DFT results

Within r²SCAN, Pb4Sn4Se2TeS5 (Pm, no. 6) (remark: doubtful: it includes the strain energy of another functional's geometry) is found to have a formation energy referenced to the R3m phases of Pb2Sn2SeTe3 and Pb2Sn2SeS3 of 13.17 meV per atom.